Formula, Symmetry, Case, Functional, Remark, Result
InAlSbAs, P3m1, "neutral Al vacancy (next to 4 As), 36-atom cell", DFT (LDA), "doubtful: the moment doesn't fit the electron count, so bands are partly filled on this k-mesh", net spin moment of the cell 1.889 μB; largest spin moment on one atom 0.351 μB
ordered Ge0.5SiSn0.5C, "I-4m2, No. 119", "(100) slab, 5.2 Å thick", DFT-r2SCAN, -, work function 5.07 eV